Calculated properties

hexagonal Os (No. 194), dissolved Mg
functional: r2SCAN
remark: this method missed its lab check on differences between solutes
equilibrium activation energy of diffusion by vacancies, from its most stable site: 6.10 eV

isolated Sn atom adsorbed at the B-type ledge of Rh(111) (triangular microfacet geometry)
functional: transition-state theory on RPBE with PBEsol's prefactor
remark: the same calculation in r2SCAN+rVV10 missed its lab check on barriers; only a scale, as the barrier is under 3 kT
rate per path of hopping on the terrace (250 °C): 1.2e+11 s⁻¹
rate per path of hopping on the terrace (400 °C): 2.1e+11 s⁻¹

GaN (10$\bar{1}$0) slab with every top Ga bonded to one NH$_{2}$ and every top N to one H, after swapping 6.1 NH$_{2}$/nm² for Br, 0.99 nm² cell
functional: r²SCAN+rVV10
highest occupied level of the slab's upper half (relative to vacuum): -6.29 eV
lowest unoccupied level of the slab's upper half (relative to vacuum): -4.62 eV

the aqueous cleavage of the Ge-Ge bond of GeH(OH)2-GeH3 (a cluster model of germanium) by F⁻ with NH4⁺, 3 further explicit waters, etchant at 1 mol/L, its parts already together, direct path with no adduct
functional: r²SCAN-D4/SMD//B3LYP-D4
remark: this method missed its lab check
Gibbs energy of the reactant complex relative to the separated reactants (25 °C): 14.3 kJ/mol
Gibbs energy of the first transition state relative to the separated reactants (Ge-F forms and Ge-Ge breaks, 25 °C): 112.8 kJ/mol
Gibbs energy of the intermediate relative to the separated reactants (with the bond broken and a new group on the center, 25 °C): 102.6 kJ/mol
Gibbs energy of the second transition state relative to the separated reactants (H transfer, 25 °C): 106.4 kJ/mol
Gibbs energy of the product complex relative to the separated reactants (25 °C): 17.8 kJ/mol

reaction AlI3* → AlI2* + I* on Al-terminated θ-CuAl2(001) precovered with 2.2 dmap per nm², 1.83 nm² cell, dmap: 1-dimethylamino-2-propoxide
functional: harmonic transition-state theory on r²SCAN+rVV10//rev-vdW-DF2
remark: the same calculation in rev-vdW-DF2 missed its lab check on clean surfaces' barriers; the surface itself rearranges; may be too fast, as any rise to the separated fragments isn't counted
log10 of the forward rate constant in s⁻¹ (200 °C): 10.4
log10 of the forward rate constant in s⁻¹ (300 °C): 10.8
log10 of the forward rate constant in s⁻¹ (400 °C): 11.1

Ru(0001) surface with a 1/4 ML p(2×2) oxygen adlayer in hcp hollow sites, Si atom (bonded to 2 F, and to O and Ru of the surface) of intact adsorbed SiF2, coverage 0.99 per nm²
functional: RPBE ΔSCF on r²SCAN+rVV10 geometries
remark: not checked against measurements; a bond of the surface opens
core-level Si 2p3/2 binding-energy shift (relative to Si bonded to 2 F in gaseous SiF2, after adding the adsorbate-free surface's work function): -4.12 eV

tetragonal HfSiO$_{4}$ (No. 141), P–Y complex (P$_{Si}$–Y$_{Hf}$), in its lowest form at each charge
functional: HSE06
remark: the supercell may bias an open shell's anisotropy; it may have changed its form; not checked against measurements
transition level above the valence band top at -2% biaxial strain in the (001) plane (+1/0): 0.015 eV

self-trapped holes (a peroxide at charge +2) in amorphous Ga-Zn oxide (Ga:Zn = 2:1), Fermi level at the conduction band minimum, against the perfect film
functional: r2SCAN
remark: a learned potential made the glass; not checked against measurements, and a related check on crystals missed
standard deviation over sites at the top of the valence band of the formation energy (charge +2): 0.32 eV

isolated Pd atom adsorbed on the clean α-Al$_{2}$O$_{3}$(0001) surface
functional: rev-vdW-DF2
remark: the same calculation in r2SCAN+rVV10 missed its lab check on metal adatoms
adsorption energy from the free atom (negative if bound): -1.611 eV

bixbyite In$_{2}$O$_{3}$, substitutional Ag on the In site (Ag$_{In}$), charge -1, spin 1/2, on the In site with 6 O at a mean 2.19 Å, about C2 symmetry, nucleus: In with 6 O at 2.15 to 2.23 Å, 3.34 Å from the atom with the most spin, mean of 2 alike
functional: DD-PBE0 on HSE06 geometries
remark: the isotropic part lacks core polarization
isotropic ¹¹⁵In hyperfine coupling a: -47.0 MHz
axial ¹¹⁵In hyperfine coupling b (A∥ = a + 2b): 0.64 MHz

polar orthorhombic (Pca21) Hf0.5Zr0.5O2 with Ce on 6.25% of the cation sites, (001) film at +3% biaxial strain, one quasi-random Hf15Zr15Ce2O64 cell, uniform polarization reversal with oxygen crossing the cation planes, through Pbcm
functional: r2SCAN
remark: the same calculation in r2SCAN+rVV10 missed its lab check; real films switch at far lower fields
intrinsic coercive field from the path's steepest slope (forward): 15.9 MV/cm
intrinsic coercive field from the path's steepest slope (backward): 15.8 MV/cm

SiH$_{3}$CH$_{3}$* → SiH$_{2}$CH$_{3}$* + H* on CoSi$_{2}$(111), Si-terminated, 3.4 acac nm⁻² precoverage, 1.49 nm² cell, acac: acetylacetonate
functional: harmonic transition-state theory on rev-vdW-DF2
remark: this method missed its lab check on clean surfaces' barriers; the layer has a lower arrangement that the search missed
log10 of the reaction probability per collision from the gas (300 °C, if the layer doesn't block it): -11.9

wurtzite BeO (No. 186), F–F complex (F$_{O}$–F$_{O}$), in its lowest form at each charge
functional: r2SCAN
remark: not checked against measurements
relaxation volume (charge -2, Fermi level at the valence band top): 17.9 Å³
relaxation volume (charge -2, Fermi level at the conduction band bottom): 2.1 Å³
slope of the formation energy with tensile biaxial strain in the (001) plane (charge -2, Fermi level at the valence band top): -433 meV/%
slope of the formation energy with tensile strain under uniaxial stress along [100] (charge -2, Fermi level at the valence band top, minimum over orientations): -235 meV/%
slope of the formation energy with tensile strain under uniaxial stress along [100] (charge -2, Fermi level at the valence band top, maximum over orientations): -40 meV/%

bare AlN(10$\bar{1}$0) surface, Si atom (in Cl2HSi; bonded to H and 2 Cl, and to N of the surface) of reacted SiHCl3 (split into Cl2HSi (on Al and N) and Cl (on Al)), coverage 1.08 per nm²
functional: r²SCAN on r²SCAN+rVV10 geometries
remark: other products may be lower
Bader charge of Si (ground state): 2.81 e
Bader charge of Si (with the core hole, counting its charge): 2.23 e
adsorbate's gain of Bader electrons with the core hole (which overstates the charge transfer): 0.44

amorphous oxide with a metal composition of In:Ga:Zn = 1:3:2, Ga atom (bonded to 4 O; 3.57 Å from the defect) at an O vacancy holding two H (charge +2; as one H on metal and a hydroxyl; the missing O was bonded to 1 Ga and 3 Zn; nearest metals Zn at 1.8 Å, Zn at 1.9 Å, Ga at 2.2 Å, Zn at 2.9 Å and Ga at 3.3 Å)
functional: r2SCAN
remark: not checked against measurements; a learned potential made the glass; without the cell's charged background, about 0.2 eV higher per unit of positive charge; with the core hole its sign may differ
initial-state Ga 1s binding-energy shift (relative to its element's mean in the defect-free film): 0.29 eV
initial-state Ga 1s binding-energy shift (relative to the same atom without the defect): 0.17 eV

WSe$_{2}$, recoiling W atom, 2H polytype, bonded to 6 Se, 150-atom cell at 0 K, at r2SCAN+rVV10's lattice, kicked along [-1 0.5 0.5 0.29], 24° from pointing at a bonded neighbour, on a line that passes 1.0 Å from the Se atom 2.3 Å ahead, one trajectory after a recoil of 35.7 eV
functional: r²SCAN molecular dynamics
distance of the struck atom from its site (at 8.6 fs): 0.52 Å
distance of the struck atom from its site (at 12.52 fs): 0.74 Å
distance of the struck atom from its site (at 19.11 fs): 1.07 Å
distance of the struck atom from its site (at 28.5 fs): 1.43 Å
distance of the struck atom from its site (at 41.65 fs): 1.87 Å
distance of the struck atom from its site (at 63.11 fs): 2.46 Å